Simulation summary

LaMgAuSn in F-43m, 119Sn Mössbauer spectrum
functional: DFT-r2SCAN
Sn isomer shift relative to CaSnO3 or SnO2: 2.20 mm/s
QS(Sn): 0.00 mm/s